Computed values

B₂Mo₃ in P4/mbm by DFT (r2SCAN) => density of electronic states g(E) within roughly 0.2 eV on either side of the Fermi level 0.465 states/eV per atom
ordered Mg₀.₂₅Hg₀.₂₅Zn₀.₅S in R3m by DFT (r2SCAN) => calculated band gap 1.35 eV
PbB2ZrS3O3 in P1 by HSE06+BSE => binding energy E_bind of the lowest momentum-direct exciton 0.499 eV, spectral position of the lowest-energy bright exciton 2.926 eV, index of refraction at 589 nm (excitons included) 2.655
Al₃AsP₂ in P3m1, +0.75% biaxial strain in the (0001) plane by DFT (r2SCAN) => volume per atom 21.5 Å^3/atom
ordered ZnSn₀.₅Si₀.₅N₂ in I4̄, +1% biaxial strain in the (001) plane by DFT (r2SCAN) => volume per atom 11.9 Å^3/atom
AuMg3Zn2 in Amm2 by DFT (PBEsol) => Debye temperature from elastic constants 298.8 K
BaWAs3 in C2/m by DFT (PBEsol) => calculated band gap 0.00 eV
SiTiZn₂ in P4/mmm, +1% biaxial strain in the (001) plane by DFT (LDA) (remark: without LO-TO splitting) => ω_max(Γ) 335 cm^-1
Ir₄PdPt₃ in I4/mmm, on the lattice of Co4PdPt3 by PBEsol+SOC => density of electronic states g(E) within roughly 0.2 eV on either side of the Fermi level 1.154 states/eV per atom
CaMg2Cu2 in I4/mmm by LDA+SOC => density of electronic states g(E) within roughly 0.2 eV on either side of the Fermi level 0.484 states/eV per atom
ordered Ga₀.₂₅Al₀.₇₅As in R3m by DFT (PBEsol) => volume per atom 22.8 Å^3/atom
B₄Ba₂CuIr₂Rh in C222 by DFT (r2SCAN) (remark: without LO-TO splitting) => ω_max(Γ) 640 cm^-1
Cu2GaBTe4 in I-4 by B3PW91 => calculated band gap 1.96 eV
YCd2SbO6 in R3 by DFT (PBEsol) => directionally averaged hole effective mass (harmonic mean) 2.817 mₑ, polycrystalline shear modulus in the Voigt-Reuss-Hill approximation 65.14 GPa, isotropic Young's modulus in the Voigt–Reuss–Hill (VRH) scheme 171.4 GPa, c11 270.9 GPa, c12 135.6 GPa
Ag₂CaGe in R3̄m by hybrid DFT (HSE06) => Debye temperature from elastic constants 209.9 K
CaBiO3 in R3, at 5 GPa by WC => calculated band gap 2.01 eV